First-principles data

At the RPBE level, orthorhombic ordered Sn0.5Si0.5 (No. 51) (-3% biaxial strain in the (010) plane) shows a density of states within about 0.2 eV of the Fermi energy of 0.166 states/eV per atom. At the WC level, TiF (P42/mmc) (at 10 GPa) shows a density of states within about 0.2 eV of the Fermi energy of 0.984 states/eV per atom and a ⟨vF⟩ of 2.664 10⁵ m/s. At the PBE+U level, orthorhombic VNbO4 (No. 65) shows a density of states within about 0.2 eV of the Fermi energy of 0.334 states/eV per atom, a spin polarisation of the electronic states near the Fermi level of 75.13 % and a largest local magnetic moment (spin contribution) of 1.704 Bohr magnetons. At the rev-vdW-DF2 level, Sn4C3Ge (R3m) (+0.8% biaxial strain in the (0001) plane) shows a density of states within about 0.2 eV of the Fermi energy of 0.195 states/eV per atom. At the PBEsol level, tetragonal TaRu shows a density of states within about 0.2 eV of the Fermi energy of 1.012 states/eV per atom and a ⟨vF⟩ of 4.799 10⁵ m/s. According to PBE, Ge3C (P-4m2) (+2.4% biaxial strain in the (110) plane) has a density of states within about 0.2 eV of the Fermi energy of 0.098 states/eV per atom. At the PBE+D3 level, a 2D form of Bi2TeI2 shows a density of states within about 0.2 eV of the Fermi energy of 0.553 states/eV per atom. At the LDA level, monoclinic Al2B3N2P3 (No. 8) (+3% uniaxial strain along [010]) shows a density of states within about 0.2 eV of the Fermi energy of 0.119 states/eV per atom and a σ_uniaxial (tensile > 0) of 8.638 GPa.